Computed values

| crystal | space group | system | theory | remark | result |
|---|---|---|---|---|---|
| Si2H6 on CsCl-structured RuSi(110), mixed Ru/Si termination | - | - | rev-vdW-DF2 | this method missed its lab check on binding energies; an adsorbate has partly split | harmonic Gibbs free energy of adsorption at 10 Pa and 200 °C -1.51 eV; harmonic Gibbs free energy of adsorption at 10 Pa and 300 °C -1.24 eV; harmonic Gibbs free energy of adsorption at 10 Pa and 400 °C -0.97 eV |
| gas-phase reaction GaMe2(OSiMe3) → GaMe2 + OSiMe3 | - | - | a collision-limit estimate on ωB97M-V//PBE0-D3(BJ) | not checked against measurements | upper-bound log10 k(p→∞) at 200 °C, with k in s⁻¹ -33.0; upper-bound log10 k(p→∞) at 300 °C, with k in s⁻¹ -23.9; upper-bound log10 k(p→∞) at 400 °C, with k in s⁻¹ -17.5 |
| α-alumina | - | Co_i, spin-polarized, total moment 1 μB at charge state 0 and 0 μB at charge state -1 | DFT-HSE06 | one charge is never the lowest (negative U) | (-/0) charge transition level above the VBM 7.20 eV; (-/0) charge transition level below the CBM 0.91 eV |
| ion-pair dissociation of gaseous SBr into S⁺ and Br⁻ by electron impact | - | - | r2SCAN-D4//ωB97X-D3(BJ) | not checked against measurements | 0 K thermochemical limit for the reaction 9.74 eV |
| aqueous conversion of [HfCl(OH)(H2O)6]²⁺ (dodecahedral, singlet) to [HfCl(OH)(H2O)4]²⁺ (octahedral, singlet) | - | liquid water as the balancing species | ωB97M-V/SMD//B3LYP-D4 with no outer waters | not checked against measurements | standard-state Gibbs free energy change (25 °C) 8.5 kJ/mol |
| bare TiN(100) slab | - | reaction [C4H9S]* + MoOF4 → F* + [C4H9S]MoOF3* at a full inhibitor layer of butanethiol (bound by BuSH → C4H9S* + ½ H2; 5.6 per nm²), supercell area 1.78 nm², p_gas = 10 Pa | transition-state theory on r2SCAN+rVV10 | not checked against measurements; from a constrained structure, not a true saddle; its electronic state is in doubt; the adsorbed precursor is ionized, so this holds only at about one per cell; the reference layer relaxed to a lower form; the top may be a constrained point on the way into the layer; with estimated vibrations | Arrhenius activation energy E_a with the adsorbed state as initial state, T = 400 °C 1.25 eV; log10 of the first-order pre-exponential factor for reaction of the adsorbed species in s⁻¹ at 400 °C 12.2; decadic logarithm of the rate coefficient in s⁻¹ for reaction out of the adsorbed state at 400 °C 2.8; log10 of the gross forward rate per site in s⁻¹ at 400 °C, not corrected for the reverse reaction -4.6 |
| polar orthorhombic Hf0.5Zr0.5O2 (space group 29) with cation-site Ga at 6.25% and compensating O vacancies on 1.56% of the O sublattice | - | (001) film, +1% biaxial strain, Hf15Zr15Ga2O63 SQS cell, homogeneous polarization switching with polar and spacer layers interchanged | r2SCAN+rVV10 | - | mean displacement of the anion sublattice relative to the cation sublattice 0.465 angstrom; path-averaged effective charge of an anion -1.92 e |
| Zr(NEtMe)4 adsorbed on amorphous SiO2 with 4.1 OH per nm² | - | coverage 0.69 per nm², reacted: ZrC12H34N4 (with H2 from the surface, on O) | HSE06-D3//r2SCAN+rVV10 | the same calculation in r2SCAN+rVV10 missed its lab check; one small patch, and a learned potential made the glass; the surface is metastable, as it has a lower form; other products may be lower | energy change on reactive adsorption of the gas-phase molecule (negative if exothermic) -3.46 eV |
| gaseous FeI | - | name: iron monoiodide | ωB97X-D3(BJ) | a ground state's spin is unsure | zero-point vibrational energy 0.016 eV; ω_e 258 1/cm |
| zircon-type ZrSiO4 | - | V_Si, charge -3, spin 1/2, about Cs symmetry, nucleus: O with 2 Zr at 1.91 to 1.98 Å, 2.62 Å from the atom with the most spin | DFT-HSE06 | this charge is never the stable one | ¹⁷O principal hyperfine coupling constant (smallest in magnitude) -3.61 MHz; principal component of A(¹⁷O) with the second-largest magnitude -4.04 MHz; ¹⁷O A-tensor eigenvalue of largest magnitude -12.9 MHz; core-polarisation term of the isotropic ¹⁷O HFCC 2.07 MHz |
| single gas-phase pair of neutral S and Ar atoms | - | lowest state found, impact parameter b = 0, vs. E_cm | scalar-relativistic MP2 | not checked against measurements; less sure, as one determinant describes the pair poorly | distance of closest approach at 3000 eV 0.2779 angstrom |
| Si(100) slab with Br surface coverage of 8.5 atoms per square nanometre, built from the bare p(2×2) surface with buckled dimers | - | removal of one surface atom as SiBr2(g), cell area 1.18 nm² | r2SCAN+rVV10 | not checked against measurements; a rebuilt layer, which a real surface needn't reach; an upper bound | removal energy at the easiest site found, with any ligands taken from the surface 1.31 eV |
| clean Cu(111) surface | - | reaction C3H7Cl2Si* → C3H7* + Cl2Si* at a full inhibitor layer of trichloro(propyl)silane (bound by Si(nPr)Cl3 → SiC3H7Cl2* + Cl*; 2.0 per nm²), supercell area of 1.48 nm² | r2SCAN+rVV10 | this method missed its lab check on layers' densities and losses; an unconfirmed saddle | activation energy E_a 1.55 eV |
| amorphous HfO2 with 6.7 OH/nm² | - | reaction HfCl4 → HfCl3* + Cl* at a full inhibitor layer of benzenethiol (bound by PhSH + OH* → C6H5S* + H2O; 4.2 per nm²), less one molecule per cell,, supercell area 1.19 nm², p_gas = 10 Pa | transition-state theory on r2SCAN+rVV10 | not checked against measurements; one patch of a glass that a learned potential made; the product can fall back, so it assumes a further step that takes 1 s; the top may be a constrained point on the way into the layer; with estimated vibrations | log10 of the net rate per site in s⁻¹ at 150 °C, ignoring competing reactions -8.4; log10 of the net rate per site in s⁻¹ at 250 °C, ignoring competing reactions -9.0; log10 of the net rate per site in s⁻¹ at 350 °C, ignoring competing reactions -9.7 |
| Cu2O(100) model of the Cu native oxide, with 5.6 bridging OH sites per nm² | - | reaction Ru(EtCp)2 → C14H17Ru* + H* (by C-H scission, and then H2O leaves to the gas; Ru(EtCp)2 = bis(ethylcyclopentadienyl)ruthenium) at a full inhibitor layer of bis(dimethylamino)dimethylsilane (bound by SiMe2(NMe2)2 + H* → SiC4H12N* + C2H7N; 1.4 per nm²), supercell area 1.43 nm², p_gas = 10 Pa | transition-state theory on r2SCAN+rVV10 | not checked against measurements; with estimated vibrations | log10 of the first-order rate constant for desorption of the gaseous product in s⁻¹ at 250 °C 10.5; log10 of the reaction probability per surface collision at 250 °C -12.2 |
| AuAl | P21/m | interstitial O, cell with β = 92° | r2SCAN + defect scattering theory | not checked against measurements; a host atom left its site as it relaxed | orientationally averaged specific residual resistivity (dilute limit) 18.1 μΩ cm per at.%; specific residual resistivity along the a axis (dilute limit) 27.1 μΩ cm per at.%; Δρ_0,b/c in the dilute limit 16.3 μΩ cm per at.%; specific residual resistivity along the c axis (dilute limit) 10.8 μΩ cm per at.% |